Calculations on Nbᵢ in c-Si (charge 0, spin 1/2, about C3v symmetry, nucleus: Si with 4 Si at 2.31 to 2.40 Å and 1 Nb at 2.52 Å, 2.52 Å from the atom with the most spin) with DD-PBE0 on HSE06 geometries (remark: sensitive to the k-mesh) yield a Voronoi atomic spin population ρ of 0.021 electrons.
Calculations on N on O's site next to interstitial H in monoclinic HfO2 (P21/c) (charge -1, spin 1/2, on the O site with 3 Hf at a mean 2.08 Å, about C1 symmetry, nucleus: Hf with 6 O at 2.11 to 2.25 Å, 1 N at 2.15 Å and 1 H at 2.39 Å, with the most spin) with r2SCAN on HSE06 geometries (remark: this charge is never the stable one) yield a Voronoi atomic spin population ρ of 0.231 electrons.
Calculations on the Va_{Si}-F_{C} associate in 4H-SiC (4H polytype, charge +1, spin 1, on the hexagonal site of Si and the quasi-cubic site of C, about Cs symmetry, nucleus: Si with 4 C at 1.83 to 1.90 Å, 1.83 Å from the atom with the most spin, mean of 2 alike, the higher in isotropic coupling's size of 2 such) with DD-PBE0 on HSE06 geometries yield a Voronoi atomic spin population ρ of 0.012 electrons.
Calculations on the Hᵢ-Al_{Si} associate in beta-Si₃N₄ (#176) (charge -1, spin 1/2, about Cs symmetry, nucleus: Si with 4 N at 1.73 to 1.74 Å, 2.71 Å from the atom with the most spin) with PBEsol on HSE06 geometries (remark: this charge is never the stable one) yield a Voronoi atomic spin population ρ of 0.000 electrons.
Calculations on Ir_{Si} in quartz (SiO₂) (#154) (charge 0, spin 3/2, about C1 symmetry, nucleus: Ir with 4 O at 1.84 to 1.86 Å, part of the defect and with the most spin) with DD-PBE0 on HSE06 geometries yield a Voronoi atomic spin population ρ of 2.006 electrons.